Formula; System; Method; Remark; Dissociation energy into adsorbed 4-atom and 2-atom clusters [eV]; Dissociation energy into adsorbed 3-atom and 3-atom clusters [eV]
cluster of 6 Cu atoms on adsorbate-free Ge(100) in the p(2×2) buckled-dimer reconstruction; lowest-energy structure found, unreacted with the surface; r2SCAN+rVV10; "this method missed its lab check; includes a change of depth between the clusters; rests on an intact structure that is metastable against reacting with the surface"; 0.13; 0.54
Mn6 cluster adsorbed on clean InP(110); lowest-energy structure found, unreacted with the surface; r2SCAN+rVV10; "this method missed its lab check; includes a change of depth between the clusters; a larger cell may hold a lower, longer shape; rests on an intact structure that is metastable against reacting with the surface; the flat form isn't level"; -0.69; -0.45